Calculated properties

| compound | space group | case | functional | result |
|---|---|---|---|---|
| LaPd2O4 | I41/a | - | DFT-PBE | magnetic moment per atom 0.05 μB/atom |
| cesium chromium fluoride (Cs$_{2}$CrF$_{6}$) | Fm$\bar{3}$m | - | r2SCAN+U | heat of formation -2.99 eV/atom |
| BaMo$_{3}$Bi$_{3}$ intermetallic | P6$_{3}$/m | - | DFT-r2SCAN | heat of formation -0.20 eV/atom |
| FeSI | I2$_{1}$2$_{1}$2$_{1}$ | - | r2SCAN+rVV10 | heat of formation -0.33 eV/atom |
| rhodium vanadium oxide (RhVO$_{4}$) | Cmmm | - | DFT-r2SCAN | heat of formation -1.80 eV/atom |
| calcium platinum oxide (CaPt$_{2}$O$_{4}$) | P4$_{2}$/mmc | - | DFT-PBEsol | magnetic moment per atom 0.00 μB/atom |
| barium cobalt oxide (Ba$_{5}$Co$_{5}$O$_{14}$) | P$\bar{3}$m1 | - | r2SCAN+U | heat of formation -1.99 eV/atom |
| thorium tin carbide (Th$_{3}$Sn$_{2}$C) | P4/mbm | spin-restricted | DFT-r2SCAN | heat of formation -0.53 eV/atom |
| cadmium manganese iodide (Cd$_{8}$Mn$_{5}$I$_{26}$) | P$\bar{1}$ | - | r2SCAN+rVV10 | density 5.23 g/cc; ΔE vs. competing phases 48 meV/atom; atomisation energy per atom 2.39 eV/atom |
| sodium silver sulfide (NaAgS) | P4$_{2}$22 | - | DFT-HSE06 | theoretical E$_{g}$ (direct) 2.86 eV |
| triple perovskite Ba$_{3}$CoTa$_{2}$O$_{9}$ | - | - | r2SCAN+U | mean atomic volume 13.7 Å³ per atom |
| antiperovskite NPbSr3 | - | - | DFT-PBE | density 5.44 g/cc; ΔE vs. competing phases -48 meV/atom; atomisation energy per atom 3.20 eV/atom; DOS at E$_{F}$ 0.91 per eV per atom |